According to VASP (PBE), Sn-containing Si(001) at +4% strain in equilibrium with a reservoir of Br at Δμ = −0.7 eV has an E_surf of 0.950 J m-2, a clearing chemical potential of -0.990 eV, a mean surface stress of -0.0479 N/m and a phase-boundary distance of 0.22 eV.